Computed values

BaMnWO6 (P312) was studied in PBEsol, where its net spin moment equals 0.33 μ_B/atom.
The (11-20) surface of Co2Pd2Ni (R3m) (7.8 Å film) was studied in PBEsol, where its net spin moment equals 0.99 μ_B/atom.
the orthorhombic bismuth manganite (100) surface (film 8.4 angstroms in thickness) was studied in HISS, where its net spin moment equals 0.80 μ_B/atom.
the hafnium cobalt nitride Hf2CoN2 (Fmmm) was studied in HSE06, where its net spin moment equals 0.16 μ_B/atom.
A sheet of V2MnBr6 (C2/m) (1 layer) was studied in optB86b-vdW (remark: not the ground state), where its net spin moment equals 1.22 μ_B/atom.
The (010) surface of CoPdNi3 (Cm) (6.4 Å film) was studied in r2SCAN, where its net spin moment equals 0.96 μ_B/atom.
Within rVV10, a freestanding sheet of VTeSe4 (C2/m) (4-layer) is found to have a net spin moment of 0.18 μ_B/atom.
orthorhombic copper germanate (Pmma) was studied in SCAN+rVV10 (remark: not the ground state), where its net spin moment equals 0.20 μ_B/atom.
The (110) face of molybdenum dioxide (MoO2) (Fm-3m) (film 8.7 angstroms in thickness) was studied in HSE06 (remark: doubtful: two programs disagree under PBEsol), where its net spin moment equals 0.67 μ_B/atom.
A (001) film of Mn2Zn5 (about 10 Å thick ({11-23} on the underlying hexagonal axes), with Fe for the outermost Mn) was studied in r2SCAN, where its net spin moment equals 0.97 μ_B/atom.
Within PBEsol+SOC, the (10-10) surface of Fe2Mo (P63/mmc) (4.0 Å film) is found to have a net spin moment of 1.22 μ_B/atom.
The (100) surface of VAlO3 (P21/m) (4.9 Å film) was studied in r2SCAN (remark: not the ground state), where its net spin moment equals 0.40 μ_B/atom.